triclinic CdPb<sub>5</sub>S<sub>2</sub>Se<sub>4</sub> (P1) was studied in DFT-PBEsol, where its formation energy equals -0.5 eV per atom.
hexagonal Hf<sub>3</sub>NbC<sub>2</sub>Si<sub>2</sub> (P-6m2) was studied in WC (remark: doubtful: it includes the strain energy of another functional's geometry), where its formation energy equals -0.8 eV per atom.
monoclinic C<sub>4</sub>H<sub>7</sub>BrINS<sub>2</sub> (Cc) was studied in DFT-r2SCAN, where its formation energy equals -0.2 eV per atom.
Within DFT-PBEsol, rhombohedral HgZn<sub>3</sub>Se<sub>2</sub>Te<sub>2</sub> (R3m) is found to have a formation energy of -0.4 eV per atom.